DFT results

1. hydroxylated (101) surface of α-cristobalite SiO2, 4.9 OH nm⁻², all single silanols, reaction O-Hf(NEtMe)3* → O-Hf(NEtMe)(NMeCHMe)* + HNEtMe (hydrogen transfer between ligands; following O-H* + Hf(NEtMe)4 → O-Hf(NEtMe)3* + HNEtMe; the grafted Hf is bonded to one O and one OH of the surface), 1.63 nm² cell: transition-state theory on rev-vdW-DF2//r2SCAN+rVV10 (remark: not checked against measurements; the products lie above the transition state) log10 of the rate constant of crossing the barrier in s⁻¹ (100 °C) -4.0, log10 of the rate constant of crossing the barrier in s⁻¹ (200 °C) -0.4, log10 of the rate constant of crossing the barrier in s⁻¹ (300 °C) 2.0, log10 of the rate constant of crossing the barrier in s⁻¹ (400 °C) 3.6